Relaxed structures from a DFT study of these cases:
- a 2-atom Fe cluster on Mo(110), with half a layer of O in threefold hollows (2×1)
- a single Fe adatom on Mo(110), with half a layer of O in threefold hollows (2×1)
- a 3-atom Fe cluster on Mo(110), with half a layer of O in threefold hollows (2×1)

They can include metastable forms and reference structures, such as a clean host or a free molecule. Learned potentials proposed many of the starting structures, and made any amorphous part.

A slab (FeMo64O8, net moment 2.9 μB), relaxed in r2SCAN+rVV10 with the first 32 atoms held:
73
Lattice="10.8912 0 0 -3.6304 10.2683 0 0 0 26.3" pbc="T T F"
Mo 0.908 1.284 2
Mo 3.63 1.284 2
Mo 6.353 1.284 2
Mo 9.076 1.284 2
Mo 0 3.851 2
Mo 2.723 3.851 2
Mo 5.446 3.851 2
Mo 8.168 3.851 2
Mo -0.908 6.418 2
Mo 1.815 6.418 2
Mo 4.538 6.418 2
Mo 7.261 6.418 2
Mo -1.815 8.985 2
Mo 0.908 8.985 2
Mo 3.63 8.985 2
Mo 6.353 8.985 2
Mo 0 0 4.223
Mo 2.723 0 4.223
Mo 5.446 0 4.223
Mo 8.168 0 4.223
Mo -0.908 2.567 4.223
Mo 1.815 2.567 4.223
Mo 4.538 2.567 4.223
Mo 7.261 2.567 4.223
Mo -1.815 5.134 4.223
Mo 0.908 5.134 4.223
Mo 3.63 5.134 4.223
Mo 6.353 5.134 4.223
Mo -2.723 7.701 4.223
Mo 0 7.701 4.223
Mo 2.723 7.701 4.223
Mo 5.446 7.701 4.223
Mo 3.614 1.301 6.439
Mo 9.059 1.298 6.425
Mo 2.712 3.86 6.437
Mo 8.156 3.867 6.429
Mo 1.8 6.434 6.434
Mo 7.241 6.433 6.421
Mo -1.834 8.971 6.445
Mo 0.893 9.004 6.44
Mo 6.333 9.002 6.434
Mo 0.895 1.283 6.48
Mo 6.346 1.295 6.498
Mo -0.002 3.855 6.477
Mo 5.464 3.876 6.459
Mo -0.911 6.421 6.477
Mo 4.532 6.428 6.486
Mo 3.616 8.998 6.492
Mo 10.791 0.128 8.637
Mo 9.896 2.64 8.629
Mo 3.527 5.204 8.64
Mo 8.969 5.224 8.625
Mo 2.612 7.8 8.632
Mo 8.057 7.773 8.605
Mo 5.319 0.103 8.721
Mo 7.282 2.547 8.69
Mo 1.827 2.553 8.716
Mo 4.455 2.668 8.668
Mo 0.928 5.102 8.696
Mo 6.367 5.103 8.68
Mo 0.02 7.667 8.697
Mo 5.465 7.671 8.702
Mo -0.929 10.185 8.661
Mo 4.556 10.248 8.694
O 6.809 0.922 9.84
O 0.395 3.487 9.827
O 5.91 3.506 9.843
O -0.506 6.039 9.807
O 4.931 6.051 9.81
O -1.444 8.556 9.811
O 4.035 8.618 9.814
O 1.366 0.875 9.933
Fe 3.313 1.43 10.51

A slab (FeMo64O8, net moment 2.5 μB), relaxed in RPBE with the first 32 atoms held:
73
Lattice="10.8912 0 0 -3.6304 10.2683 0 0 0 26.3" pbc="T T F"
Mo 0.908 1.284 2
Mo 3.63 1.284 2
Mo 6.353 1.284 2
Mo 9.076 1.284 2
Mo 0 3.851 2
Mo 2.723 3.851 2
Mo 5.446 3.851 2
Mo 8.168 3.851 2
Mo -0.908 6.418 2
Mo 1.815 6.418 2
Mo 4.538 6.418 2
Mo 7.261 6.418 2
Mo -1.815 8.985 2
Mo 0.908 8.985 2
Mo 3.63 8.985 2
Mo 6.353 8.985 2
Mo 0 0 4.223
Mo 2.723 0 4.223
Mo 5.446 0 4.223
Mo 8.168 0 4.223
Mo -0.908 2.567 4.223
Mo 1.815 2.567 4.223
Mo 4.538 2.567 4.223
Mo 7.261 2.567 4.223
Mo -1.815 5.134 4.223
Mo 0.908 5.134 4.223
Mo 3.63 5.134 4.223
Mo 6.353 5.134 4.223
Mo -2.723 7.701 4.223
Mo 0 7.701 4.223
Mo 2.723 7.701 4.223
Mo 5.446 7.701 4.223
Mo 0.899 1.282 6.526
Mo 3.613 1.299 6.488
Mo 6.347 1.296 6.545
Mo 9.056 1.299 6.466
Mo 0 3.852 6.522
Mo 2.71 3.861 6.477
Mo 5.462 3.874 6.501
Mo 8.154 3.868 6.468
Mo -0.911 6.419 6.522
Mo 1.797 6.436 6.476
Mo 4.53 6.428 6.53
Mo 7.238 6.433 6.459
Mo -1.833 8.971 6.487
Mo 0.887 9.005 6.484
Mo 3.616 8.998 6.536
Mo 6.331 9.004 6.474
Mo 10.784 0.127 8.712
Mo 9.892 2.648 8.704
Mo 4.458 2.686 8.742
Mo 3.525 5.213 8.713
Mo 8.966 5.226 8.699
Mo 2.607 7.814 8.709
Mo 8.05 7.777 8.679
Mo -0.943 10.185 8.75
Mo 5.315 0.11 8.808
Mo 1.825 2.549 8.801
Mo 7.273 2.554 8.77
Mo 0.919 5.104 8.772
Mo 6.357 5.111 8.758
Mo 0.007 7.669 8.776
Mo 5.451 7.678 8.778
Mo 4.543 10.255 8.774
O 0.4 3.485 9.941
O -0.507 6.037 9.921
O 4.93 6.056 9.925
O -1.455 8.549 9.927
O 4.038 8.622 9.932
O 1.365 0.884 10.047
O 6.811 0.929 9.963
O 5.92 3.516 9.963
Fe 3.404 1.386 10.581

A slab (Fe2Mo64O8, net moment 6.2 μB), relaxed in r2SCAN+rVV10 with the first 32 atoms held:
74
Lattice="10.8912 0 0 -3.6304 10.2683 0 0 0 26.3" pbc="T T F"
Mo 0.908 1.284 2
Mo 3.63 1.284 2
Mo 6.353 1.284 2
Mo 9.076 1.284 2
Mo 0 3.851 2
Mo 2.723 3.851 2
Mo 5.446 3.851 2
Mo 8.168 3.851 2
Mo -0.908 6.418 2
Mo 1.815 6.418 2
Mo 4.538 6.418 2
Mo 7.261 6.418 2
Mo -1.815 8.985 2
Mo 0.908 8.985 2
Mo 3.63 8.985 2
Mo 6.353 8.985 2
Mo 0 0 4.223
Mo 2.723 0 4.223
Mo 5.446 0 4.223
Mo 8.168 0 4.223
Mo -0.908 2.567 4.223
Mo 1.815 2.567 4.223
Mo 4.538 2.567 4.223
Mo 7.261 2.567 4.223
Mo -1.815 5.134 4.223
Mo 0.908 5.134 4.223
Mo 3.63 5.134 4.223
Mo 6.353 5.134 4.223
Mo -2.723 7.701 4.223
Mo 0 7.701 4.223
Mo 2.723 7.701 4.223
Mo 5.446 7.701 4.223
Mo 3.613 1.301 6.434
Mo 9.068 1.302 6.45
Mo 2.713 3.87 6.429
Mo 1.803 6.442 6.428
Mo 7.254 6.435 6.439
Mo 0.89 9.005 6.435
Mo 6.343 9.005 6.444
Mo 0.892 1.301 6.517
Mo 6.335 1.266 6.45
Mo 0.01 3.879 6.484
Mo 5.431 3.852 6.474
Mo 8.166 3.864 6.451
Mo -0.898 6.443 6.473
Mo 4.533 6.424 6.479
Mo -1.828 9.002 6.499
Mo 3.617 8.975 6.454
Mo 5.341 0.11 8.624
Mo 7.201 2.503 8.636
Mo 4.454 2.698 8.648
Mo 3.541 5.221 8.639
Mo 2.611 7.788 8.62
Mo 8.062 7.793 8.646
Mo 10.771 0.12 8.723
Mo 1.854 2.538 8.702
Mo 0.925 5.095 8.684
Mo 6.366 5.11 8.702
Mo 8.981 5.214 8.687
Mo 0.021 7.652 8.701
Mo 5.48 7.654 8.706
Mo -0.872 10.233 8.715
Mo 4.538 10.183 8.672
Mo 9.883 2.675 8.772
O 4.936 6.043 9.832
O -0.463 6.059 9.847
O -1.417 8.611 9.822
O 4.012 8.556 9.811
O 6.812 0.831 9.917
O 1.369 0.913 9.853
O 0.519 3.497 9.871
O 5.928 3.469 9.954
Fe 8.698 1.454 10.609
Fe 7.882 3.839 10.571

A slab (Fe2Mo64O8, net moment 6.6 μB), relaxed in r2SCAN+rVV10 with the first 32 atoms held:
74
Lattice="10.8912 0 0 -3.6304 10.2683 0 0 0 26.3" pbc="T T F"
Mo 0.908 1.284 2
Mo 3.63 1.284 2
Mo 6.353 1.284 2
Mo 9.076 1.284 2
Mo 0 3.851 2
Mo 2.723 3.851 2
Mo 5.446 3.851 2
Mo 8.168 3.851 2
Mo -0.908 6.418 2
Mo 1.815 6.418 2
Mo 4.538 6.418 2
Mo 7.261 6.418 2
Mo -1.815 8.985 2
Mo 0.908 8.985 2
Mo 3.63 8.985 2
Mo 6.353 8.985 2
Mo 0 0 4.223
Mo 2.723 0 4.223
Mo 5.446 0 4.223
Mo 8.168 0 4.223
Mo -0.908 2.567 4.223
Mo 1.815 2.567 4.223
Mo 4.538 2.567 4.223
Mo 7.261 2.567 4.223
Mo -1.815 5.134 4.223
Mo 0.908 5.134 4.223
Mo 3.63 5.134 4.223
Mo 6.353 5.134 4.223
Mo -2.723 7.701 4.223
Mo 0 7.701 4.223
Mo 2.723 7.701 4.223
Mo 5.446 7.701 4.223
Mo 3.609 1.302 6.436
Mo 6.337 1.269 6.444
Mo 9.063 1.297 6.439
Mo 2.704 3.863 6.422
Mo 8.161 3.87 6.444
Mo 1.805 6.438 6.424
Mo 7.246 6.434 6.426
Mo 0.886 8.999 6.42
Mo 6.339 9.004 6.435
Mo 0.888 1.303 6.502
Mo 5.436 3.849 6.476
Mo -0.004 3.867 6.509
Mo -0.896 6.438 6.473
Mo 4.534 6.423 6.474
Mo -1.821 8.995 6.484
Mo 3.627 8.986 6.478
Mo 5.33 0.064 8.608
Mo 10.779 0.11 8.642
Mo 7.236 2.472 8.642
Mo 4.414 2.686 8.633
Mo 3.541 5.212 8.629
Mo 2.62 7.79 8.623
Mo 8.068 7.767 8.634
Mo 1.848 2.541 8.711
Mo 9.838 2.644 8.742
Mo 0.954 5.12 8.667
Mo 6.358 5.104 8.697
Mo 8.946 5.237 8.661
Mo 0.016 7.669 8.687
Mo 5.476 7.66 8.694
Mo -0.893 10.23 8.702
Mo 4.56 10.225 8.696
O 6.726 0.848 9.807
O 1.329 0.907 9.827
O 4.946 6.044 9.828
O -1.412 8.61 9.815
O 4.036 8.597 9.806
O 5.917 3.428 9.933
O 0.521 3.478 9.968
O -0.335 6.087 9.96
Fe 7.754 3.902 10.622
Fe -0.881 4.454 10.913

A slab (Fe2Mo64O8, net moment 0.1 μB), relaxed in r2SCAN+rVV10 with the first 32 atoms held:
74
Lattice="10.8912 0 0 -3.6304 10.2683 0 0 0 26.3" pbc="T T F"
Mo 0.908 1.284 2
Mo 3.63 1.284 2
Mo 6.353 1.284 2
Mo 9.076 1.284 2
Mo 0 3.851 2
Mo 2.723 3.851 2
Mo 5.446 3.851 2
Mo 8.168 3.851 2
Mo -0.908 6.418 2
Mo 1.815 6.418 2
Mo 4.538 6.418 2
Mo 7.261 6.418 2
Mo -1.815 8.985 2
Mo 0.908 8.985 2
Mo 3.63 8.985 2
Mo 6.353 8.985 2
Mo 0 0 4.223
Mo 2.723 0 4.223
Mo 5.446 0 4.223
Mo 8.168 0 4.223
Mo -0.908 2.567 4.223
Mo 1.815 2.567 4.223
Mo 4.538 2.567 4.223
Mo 7.261 2.567 4.223
Mo -1.815 5.134 4.223
Mo 0.908 5.134 4.223
Mo 3.63 5.134 4.223
Mo 6.353 5.134 4.223
Mo -2.723 7.701 4.223
Mo 0 7.701 4.223
Mo 2.723 7.701 4.223
Mo 5.446 7.701 4.223
Mo 3.619 1.288 6.416
Mo 9.062 1.3 6.423
Mo 2.717 3.865 6.429
Mo 8.157 3.866 6.433
Mo 1.797 6.436 6.428
Mo 7.249 6.425 6.435
Mo 0.879 9.006 6.448
Mo 6.337 8.982 6.431
Mo 0.9 1.293 6.477
Mo 6.352 1.291 6.479
Mo -0.008 3.874 6.459
Mo 5.446 3.855 6.485
Mo -0.915 6.428 6.49
Mo 4.535 6.418 6.483
Mo -1.82 8.994 6.494
Mo 3.627 8.99 6.482
Mo 5.312 0.109 8.629
Mo 10.774 0.065 8.628
Mo 1.873 2.56 8.584
Mo 4.44 2.609 8.649
Mo 9.895 2.608 8.628
Mo 3.536 5.247 8.626
Mo 8.97 5.196 8.642
Mo 2.614 7.76 8.636
Mo 8.041 7.767 8.635
Mo 2.715 0.012 8.727
Mo 7.288 2.532 8.69
Mo 0.926 5.112 8.677
Mo 6.383 5.087 8.702
Mo 0.029 7.663 8.707
Mo 5.464 7.653 8.699
Mo 4.546 10.222 8.687
O 6.766 0.893 9.803
O 5.843 3.467 9.815
O -0.486 6.024 9.812
O 4.952 6.03 9.825
O 4.019 8.593 9.808
O 0.526 3.439 9.907
O -1.328 8.558 9.956
Fe 0.353 1.747 10.708
Fe -2.61 9.548 10.81
O 0.156 0.393 11.81

A slab (Fe2Mo64O8, net moment 0.1 μB), relaxed in RPBE with the first 32 atoms held:
74
Lattice="10.8912 0 0 -3.6304 10.2683 0 0 0 26.3" pbc="T T F"
Mo 0.908 1.284 2
Mo 3.63 1.284 2
Mo 6.353 1.284 2
Mo 9.076 1.284 2
Mo 0 3.851 2
Mo 2.723 3.851 2
Mo 5.446 3.851 2
Mo 8.168 3.851 2
Mo -0.908 6.418 2
Mo 1.815 6.418 2
Mo 4.538 6.418 2
Mo 7.261 6.418 2
Mo -1.815 8.985 2
Mo 0.908 8.985 2
Mo 3.63 8.985 2
Mo 6.353 8.985 2
Mo 0 0 4.223
Mo 2.723 0 4.223
Mo 5.446 0 4.223
Mo 8.168 0 4.223
Mo -0.908 2.567 4.223
Mo 1.815 2.567 4.223
Mo 4.538 2.567 4.223
Mo 7.261 2.567 4.223
Mo -1.815 5.134 4.223
Mo 0.908 5.134 4.223
Mo 3.63 5.134 4.223
Mo 6.353 5.134 4.223
Mo -2.723 7.701 4.223
Mo 0 7.701 4.223
Mo 2.723 7.701 4.223
Mo 5.446 7.701 4.223
Mo 0.902 1.292 6.517
Mo 3.616 1.289 6.458
Mo 6.354 1.289 6.525
Mo 9.062 1.299 6.464
Mo -0.008 3.869 6.502
Mo 2.715 3.866 6.466
Mo 5.447 3.853 6.529
Mo 8.156 3.865 6.472
Mo -0.916 6.426 6.534
Mo 1.794 6.435 6.469
Mo 4.537 6.416 6.527
Mo 7.249 6.426 6.477
Mo -1.822 8.993 6.542
Mo 0.876 9.007 6.487
Mo 3.628 8.987 6.525
Mo 6.337 8.981 6.47
Mo 5.313 0.108 8.705
Mo 10.772 0.061 8.71
Mo 1.865 2.563 8.666
Mo 4.437 2.622 8.722
Mo 9.9 2.606 8.708
Mo 3.535 5.246 8.698
Mo 8.972 5.198 8.712
Mo 2.61 7.773 8.708
Mo 8.041 7.78 8.726
Mo 2.71 0.016 8.812
Mo 7.283 2.533 8.768
Mo 0.918 5.11 8.754
Mo 6.376 5.091 8.78
Mo 0.018 7.67 8.784
Mo 5.455 7.657 8.777
Mo 4.537 10.225 8.762
O 6.766 0.894 9.918
O 5.85 3.467 9.928
O -0.479 6.022 9.921
O 4.952 6.027 9.938
O 4.021 8.59 9.922
O 0.531 3.437 10.032
O -1.296 8.563 10.094
Fe 0.357 1.715 10.788
Fe -2.608 9.58 10.891
O 0.17 0.399 11.953

A slab (Fe3Mo64O8, net moment 8.7 μB), relaxed in r2SCAN+rVV10 with the first 32 atoms held:
75
Lattice="10.8912 0 0 -3.6304 10.2683 0 0 0 26.3" pbc="T T F"
Mo 0.908 1.284 2
Mo 3.63 1.284 2
Mo 6.353 1.284 2
Mo 9.076 1.284 2
Mo 0 3.851 2
Mo 2.723 3.851 2
Mo 5.446 3.851 2
Mo 8.168 3.851 2
Mo -0.908 6.418 2
Mo 1.815 6.418 2
Mo 4.538 6.418 2
Mo 7.261 6.418 2
Mo -1.815 8.985 2
Mo 0.908 8.985 2
Mo 3.63 8.985 2
Mo 6.353 8.985 2
Mo 0 0 4.223
Mo 2.723 0 4.223
Mo 5.446 0 4.223
Mo 8.168 0 4.223
Mo -0.908 2.567 4.223
Mo 1.815 2.567 4.223
Mo 4.538 2.567 4.223
Mo 7.261 2.567 4.223
Mo -1.815 5.134 4.223
Mo 0.908 5.134 4.223
Mo 3.63 5.134 4.223
Mo 6.353 5.134 4.223
Mo -2.723 7.701 4.223
Mo 0 7.701 4.223
Mo 2.723 7.701 4.223
Mo 5.446 7.701 4.223
Mo 3.625 1.294 6.421
Mo 9.064 1.3 6.415
Mo 2.709 3.864 6.432
Mo 8.159 3.866 6.435
Mo 7.254 6.424 6.439
Mo 0.878 9.004 6.445
Mo 6.334 8.98 6.42
Mo 0.908 1.3 6.456
Mo 6.346 1.296 6.472
Mo -0.006 3.872 6.472
Mo 5.445 3.857 6.48
Mo -0.916 6.432 6.501
Mo 1.797 6.442 6.458
Mo 4.525 6.406 6.465
Mo -1.81 8.987 6.494
Mo 3.62 8.98 6.476
Mo 10.796 0.03 8.579
Mo 5.343 0.09 8.635
Mo 1.864 2.545 8.583
Mo 4.439 2.637 8.649
Mo 9.909 2.597 8.631
Mo 3.537 5.23 8.622
Mo 8.978 5.2 8.646
Mo 2.73 0.037 8.714
Mo 7.296 2.537 8.691
Mo 0.926 5.094 8.701
Mo 6.385 5.09 8.702
Mo 5.46 7.624 8.668
Mo 0.045 7.672 8.722
Mo 2.622 7.832 8.65
Mo 8.031 7.76 8.682
Mo 4.528 10.26 8.654
O 6.762 0.905 9.818
O 5.857 3.465 9.817
O -0.477 6.025 9.83
O 4.94 6.002 9.826
O 0.524 3.36 9.936
O -1.286 8.614 9.978
O 4.207 8.621 9.958
Fe 0.411 1.546 10.65
Fe 5.893 9.345 10.705
Fe -2.601 9.509 10.889
O 10.641 0.169 11.794

A slab (Fe3Mo64O8, net moment 7.9 μB), relaxed in RPBE with the first 32 atoms held:
75
Lattice="10.8912 0 0 -3.6304 10.2683 0 0 0 26.3" pbc="T T F"
Mo 0.908 1.284 2
Mo 3.63 1.284 2
Mo 6.353 1.284 2
Mo 9.076 1.284 2
Mo 0 3.851 2
Mo 2.723 3.851 2
Mo 5.446 3.851 2
Mo 8.168 3.851 2
Mo -0.908 6.418 2
Mo 1.815 6.418 2
Mo 4.538 6.418 2
Mo 7.261 6.418 2
Mo -1.815 8.985 2
Mo 0.908 8.985 2
Mo 3.63 8.985 2
Mo 6.353 8.985 2
Mo 0 0 4.223
Mo 2.723 0 4.223
Mo 5.446 0 4.223
Mo 8.168 0 4.223
Mo -0.908 2.567 4.223
Mo 1.815 2.567 4.223
Mo 4.538 2.567 4.223
Mo 7.261 2.567 4.223
Mo -1.815 5.134 4.223
Mo 0.908 5.134 4.223
Mo 3.63 5.134 4.223
Mo 6.353 5.134 4.223
Mo -2.723 7.701 4.223
Mo 0 7.701 4.223
Mo 2.723 7.701 4.223
Mo 5.446 7.701 4.223
Mo 0.909 1.297 6.499
Mo 3.622 1.296 6.458
Mo 6.349 1.292 6.516
Mo 9.065 1.297 6.456
Mo -0.006 3.87 6.513
Mo 2.707 3.864 6.47
Mo 5.447 3.856 6.525
Mo 8.158 3.864 6.475
Mo -0.918 6.431 6.546
Mo 1.794 6.441 6.498
Mo 4.53 6.406 6.509
Mo 7.253 6.425 6.483
Mo -1.813 8.988 6.542
Mo 0.876 9.005 6.483
Mo 3.621 8.978 6.517
Mo 6.335 8.98 6.465
Mo 10.797 0.029 8.671
Mo 5.342 0.095 8.703
Mo 1.858 2.55 8.665
Mo 4.437 2.645 8.718
Mo 9.915 2.594 8.709
Mo 3.536 5.233 8.695
Mo 8.979 5.199 8.716
Mo 2.614 7.829 8.717
Mo 4.528 10.254 8.741
Mo 2.724 0.04 8.794
Mo 7.291 2.538 8.765
Mo 0.919 5.094 8.775
Mo 6.376 5.093 8.78
Mo 5.45 7.627 8.755
Mo 0.04 7.674 8.798
Mo 8.028 7.767 8.771
O 6.759 0.903 9.925
O 5.863 3.463 9.928
O -0.473 6.021 9.94
O 4.933 5.998 9.942
O 0.526 3.356 10.058
O -1.218 8.636 10.109
O 4.205 8.624 10.076
Fe 0.38 1.538 10.765
Fe 5.893 9.374 10.826
Fe -2.593 9.507 10.986
O 10.666 0.149 11.956
